Calculated properties

Task: estimate the r²SCAN result for an O atom (bonded to 1 In, 1 Ga and 2 Zn; 3.70 Å from the defect) at interstitial H (charge -1; as a hydroxyl; nearest metals Ga at 2.3 Å, Ga at 2.4 Å, Zn at 2.4 Å, In at 2.6 Å and Zn at 2.7 Å) in non-crystalline InGaZnO4 (remark: not checked against measurements; a learned potential made the glass; it may ionize in a larger cell; metals trap two of the electrons, and in HSE06 such forms are almost never as stable as charge +1; includes a lasting rearrangement of the glass; without the cell's charged background, about 0.2 eV higher per unit of positive charge; with the core hole its sign may differ).
Answer: initial-state O 1s core-level shift (CLS) from the mean O binding energy in the defect-free film -0.82 eV and change in the atom's initial-state O 1s binding energy on introducing the defect -0.04 eV